Computed values

Compound & Space group & Method & E$_{form}$ [eV/atom] \\
\hline
IrFe$_{3}$Sc$_{2}$ & No. 166 & DFT (PBEsol) & -0.47 \\